formula, symmetry, case, theory, remark, result
amorphous In-Ga-Zn oxide (In:Ga:Zn = 1:4:1), -, "O atom (bonded to 3 Ga at 1.82 to 1.88 Å), defect-free, quenched sample 4", r2SCAN, such values missed their lab check; a learned potential made the glass, ¹⁷O quadrupolar coupling constant C_Q 5.23 MHz; asymmetry parameter η of the electric field gradient tensor 0.12
slab of Si(111) whose top-layer atoms are each capped with one H, -, "etch step (*Si)GeH2Cl + H(g) → *Si• + GeH3Cl(g) (H• breaking the last Ge-Si back bond, from the Ge side), 1.15 nm² cell", HSE06-D3(BJ)//r2SCAN+rVV10, "this method missed its lab check on barriers; for an etchant aimed at that atom, though a free one may go elsewhere; no saddle was found; semilocal DFT tends to lower or remove radicals' barriers", "overall Ea (max. rise from any state to a later one, incl. desorption) 0.37 eV"
HfAl2O5 with an amorphous structure, -, "one N2 molecule, at one cell's lowest site, centred 2.13 Å from the nearest atom of the undisturbed glass, closest contact N to Al 2.20 Å", rev-vdW-DF2 on r2SCAN+rVV10 geometries, "not checked against measurements; a learned potential made the glass; bonds of the glass change; for the intact gas, which may also react with the glass", "solution energy (relative to the free gas, negative if bound) 1.95 eV"
Si(001)-2×1 with H termination, -, "reaction GeH3(g) + H* → GeH4(g) (abstraction by a radical) at a surface Ge atom next to Si, 2.36 nm² cell", r2SCAN+rVV10, -, change in zero-point energy from the adsorbed initial state to the transition state -0.03 eV; change in zero-point energy from the separated reactants to the transition state 0.00 eV; zero-point correction to the adsorption energy of the unreacted molecule 0.03 eV; ZPE correction to the reaction energy from separated reactants to separated products 0.06 eV
"Ti(NMe2)4 adsorbed on bare θ-TaN(0001), ending in Ta", -, "coverage 1.12 per nm², reacted: split into TiC8H23N4 (on Ta) and H (on Ta), 2 C-H bonds opened and 1 Ti-H bond formed", rev-vdW-DF2, "the same calculation in r2SCAN+rVV10 missed its lab check; the surface is metastable, as it has a lower form; other products may be lower", reactive adsorption energy from the gas (negative if exothermic) -5.54 eV
indium gallium zinc oxide, "P2/m, No. 10", "V_In-Si_Ga, with its cations ordered, on the In site with 6 O neighbours at a mean 2.19 Å, net spin 2 μB at charge +2 and 1 μB at charge +1", HSE06, "the same atoms are lower as another defect; from an extrapolated curve; such barriers missed their lab check, and real ones can be far lower", "classical electron capture barrier at charge +2 from the configuration coordinate diagram 0.32 eV; Marcus electron-capture barrier, q = +2 0.41 eV; classical hole capture barrier at charge +1 from the configuration coordinate diagram 0.07 eV; Marcus hole-capture barrier, q = +1 0.08 eV"
gallium monoarsenide, "F-43m, No. 216", "substitutional Ni on the Ga site at the Ga-core vacancy-type Frank partial, Burgers vector 1/3⟨111⟩, line along ⟨110⟩, fault plane (111), lowest core structure found, one defect per 16.0 Å of line", r2SCAN, this method missed its lab check in Si, "defect–dislocation interaction energy at EF = Eg/2 above the VBM, attraction counted as positive, charge 0 at the core and -1 in bulk 0.62 eV; segregation energy to the dislocation for charge state 0, sign chosen so that positive means attraction 0.81 eV; segregation energy to the dislocation for charge state -1, sign chosen so that positive means attraction 0.75 eV"
C, Fd-3m, "Be on C's site next to O on C's site, charge -1, spin 1/2, about Cs symmetry, nucleus: C with 4 C at 1.53 to 1.55 Å, 2.33 Å from the atom with the most spin", HSE06, -, isotropic ¹³C hyperfine coupling constant 36.5 MHz; b(¹³C) (where A∥ = a + 2b) 3.82 MHz; spin density integrated over the atom's Voronoi cell 0.033 electrons; Ns↑ − Ns↓ in the atom's PAW sphere 0.005 electrons; PAW-sphere p spin population of the atom 0.017 electrons